First-principles data

At the DFT-LDA level, COTe in #160 shows a conduction-band effective mass of 0.83 mₑ.
According to rSCAN, 1T-ZrTe2 has a DOS within ~0.2 eV of E_F of 0.237 states/eV per atom and a mean Fermi speed of 3.985 10⁵ m/s.
At the DFT-LDA level, Y3Ni2Ag3 in #189 (remark: doubtful: the average over energy may be far from the value at the Fermi level itself, and can even change the other way) shows a DOS within ~0.2 eV of E_F of 0.716 states/eV per atom.
According to DFT-LDA, Co3AuAl4 in #156 has a DOS within ~0.2 eV of E_F of 0.855 states/eV per atom, a near-E_F spin polarization of -35.95 % and a max. atomic spin moment m_s of 1.326 μ_B.
According to GGA-PBEsol, NaGaSb in #12 has a mass density of 4.280 g/cm³, an average nearest-neighbor distance of 2.762 angstrom, a cell parameter a of 10.14 angstrom, a lattice constant b of 4.325 angstrom, a cell length c of 7.676 angstrom and a conventional-cell β of 98.46 deg.
At the WC level, InBi in #187 shows a DOS within ~0.2 eV of E_F of 0.546 states/eV per atom and a mean Fermi speed of 9.389 10⁵ m/s.
At the r2SCAN meta-GGA level, BaAg2GeSe3S in #8 (biaxial ε_∥ = +0.75%, (010) plane) shows a cell parameter a of 8.419 angstrom, a lattice constant b of 9.979 angstrom, a cell length c of 6.517 angstrom, a mass density of 5.479 g/cm³, an average nearest-neighbor distance of 2.511 angstrom and a shortest Ag–neighbor distance in the first coordination shell of 2.599 angstrom.
At the PET-OMat-S (machine-learned potential) level, Zr2NbSb in #123 shows a formation energy per atom of -0.4 eV atom⁻¹.
According to r2SCAN meta-GGA, AgTlMnTe2 in #22 (remark: doubtful) has a conduction-band effective mass of 0.35 mₑ.
At the GGA-PBEsol level, Co7Ni5 in Pmm2 (+2% uniaxial strain along [001]) shows a DOS within ~0.4 eV of E_F of 1.149 states/eV per atom, a near-E_F spin polarization of -62.55 %, a max. atomic spin moment m_s of 1.697 μ_B, an elastic strain energy of 2.611 meV/atom and a longitudinal stress in uniaxial tension (+) or compression (−) of 3.902 GPa.
According to PBEsol+DMFT, MnRhCoSi in F-43m (-3% biaxial strain in the (001) plane, other dimensions held) has a largest local d moment surviving at long times in the paramagnet of 3.464 μ_B and a largest equal-time local magnetic moment of any d shell of 3.633 μ_B.
At the r2SCAN meta-GGA level, CsRbHgTe in #216 shows a theoretical band gap of 2.2 eV.
At the DFT-LDA level, ordered Cd0.2Zn0.8O in #71 (uniaxially strained by +4.5% along [010]) shows an elastic strain energy of 11.07 meV/atom and a longitudinal stress in uniaxial tension (+) or compression (−) of 7.401 GPa.
According to DFT-LDA, CuOBr in Pna21 (remark: doubtful: it relaxed to a cell whose proportions differ from the given one's by over 8%) has a volume of 17 Å^3/atom.
At the GGA-PBEsol level, In3Bi3Te5Se in #8 shows a polycrystalline shear modulus in the Voigt-Reuss-Hill approximation of 14.80 GPa, an E_Hill of 38.51 GPa, an isotropic Poisson ratio (VRH) of 0.301, a longitudinal wave velocity of the polycrystalline aggregate of 2.678 km/s, an aggregate shear-wave velocity V_S of 1.430 km/s and an elastic Debye temperature θ_D of 149.4 K.
According to AM05, Ru4CuAl5 in #123 (uniaxially strained by +1.5% along [100]) has a DOS within ~0.2 eV of E_F of 0.609 states/eV per atom.